The (010) surface of MnFe2Ga in Immm, orthorhombic (film thickness 4.0 Å) was studied in HISS, where its theoretical band gap equals 0.00 eV.
Within r2SCAN, the (110) surface of Ru2ZnAl3 in P4/mmm, tetragonal (film thickness 8.8 Å) is found to have a mean distance to the closest neighbouring atom of 2.532 Å, a film thickness (nucleus to nucleus) of 7.272 Å and a smallest interatomic separation of 2.436 Å.
A gallium-on-silicon substitution in Ca4Al3Si in Pmm2, orthorhombic (substituted fraction x = 1/4) was studied in LDA (remark: doubtful: it includes the strain energy of another functional's geometry), where its substitution energy E_sub equals 0.29 eV.
Within r2SCAN+rVV10, BiInSb2Te6 in Pm, monoclinic (remark: doubtful: it includes the strain energy of another functional's geometry) is found to have a heat of formation of -0.23 eV atom⁻¹.
A sheet of PbZnTe2 in P3m1 (1 layer) was studied in TASK, where its electron band mass equals 0.17 mₑ.
A15 Mo3Ge was studied in r2SCAN-L, where its D(E) averaged from about 0.4 eV below to about 0.4 eV above EF equals 0.513 states/eV per atom.
rhombohedral LaGaO3 was studied in r2SCAN+D3(BJ)-ATM, where its hole effective mass (harmonic mean over directions) equals 1.298 mₑ.
A zinc-on-aluminum substitution in CaAl2B2O7 in R32, rhombohedral (substituted fraction x = 1/8) was studied in HISS, where its total spin magnetic moment of the cell equals 1 μB.
Within PBEsol, the (100) surface of Y2MnAsO8 in I-4m2, tetragonal (film thickness 10.6 Å) is found to have an ionization potential (IP) of 5.72 eV.
Within r2SCAN+D3(BJ), a silver-on-cadmium substitution in CdGePAs in Cc, monoclinic (x_Ag = 25%) is found to have a theoretical largest Eg near the Fermi energy of 0.654 eV and a theoretical energy gap between occupied and unoccupied states of 0.000 eV.
Within MEAM (force field), Cr8Co in I4/mmm, tetragonal is found to have a min. optical phonon freq. at Γ (imag. as negative) of 86.95 cm^-1.
The (100) surface of HfNb2Si2 in P4/mbm, tetragonal (film thickness 10.2 Å) was studied in r2SCAN, where its E_surf equals 2.77 J/m^2.